crystal  case  method  remark  lg θeq for molecular adsorption at 250 °C, with no reactions considered
clean Ru(0001) surface  tricarbonyl(1,3-cyclohexadiene)ruthenium adsorbed on a full inhibitor layer of butylphosphonic acid (bound by BuPO3H2 → PC4H10O3* + ½ H2; 5.7 per nm²), 1.57 nm² cell, gas at 10 Pa  transition-state theory on r²SCAN+rVV10  not checked against measurements; the reference layer relaxed to a lower form; with estimated vibrations  -9.3
amorphous SiO2 with 4.1 OH per nm²  H2O adsorbed on a full inhibitor layer of 2,2,6,6-tetramethyl-3,5-heptanedione (enol) (bound by Hthd + OH* → C11H19O2* + H2O; 1.4 per nm²), 1.45 nm² cell, gas at 10 Pa  transition-state theory on ωB97M-V//r²SCAN+rVV10  r2SCAN+rVV10 missed its lab check on layers' densities and losses; one patch of a glass that a learned potential made; the reference surface relaxed to a lower form; the slab has a lower form  -7.5
bare W(110)  bis(cyclopentadienyl)dihydridomolybdenum adsorbed on a full inhibitor layer of (dimethylamino)trimethylsilane (bound by SiMe3(NMe2) → SiC5H14N* + ½ H2; 2.0 per nm²), 1.48 nm² cell, gas at 10 Pa  transition-state theory on r²SCAN+rVV10  not checked against measurements; with estimated vibrations  -8.0
bare TiN(100)  tetrakis(dimethylamido)zirconium adsorbed on a full inhibitor layer of bis(dimethylamino)dimethylsilane (bound by SiMe2(NMe2)2 → SiC4H12N* + C2H6N*; 1.1 per nm²), less one molecule per cell,, 1.78 nm² cell, gas at 10 Pa  transition-state theory on rev-vdW-DF2//r²SCAN+rVV10  not checked against measurements; its electronic state is in doubt; with estimated vibrations  0.0
amorphous Si3N4 with 4.3 NH2 and 4.3 NH per nm²  H2 adsorbed on a full inhibitor layer of 1,2,4-triazole (bound by triazole + NH2* → C2H2N3* + NH3; 3.4 per nm²), 1.16 nm² cell, gas at 10 Pa  transition-state theory on HSE06-D3(BJ)//r²SCAN+rVV10  r2SCAN+rVV10 missed its lab check on layers' densities and losses; one patch of a glass that a learned potential made; the slab has a lower form  -8.1
clean Cu(111) surface  1-hexyne adsorbed, 0.88 nm² cell, gas at 10 Pa  transition-state theory on optB88-vdW//r²SCAN+rVV10  not checked against measurements  -0.7
clean Mo(110) surface  Mo(CO)6 adsorbed on a full inhibitor layer of pyrrole (bound by pyrrole → C4H4N* + ½ H2; 4.6 per nm²), less one molecule per cell,, 1.54 nm² cell, gas at 10 Pa  transition-state theory on optB88-vdW//r²SCAN+rVV10  not checked against measurements; with estimated vibrations  -9.9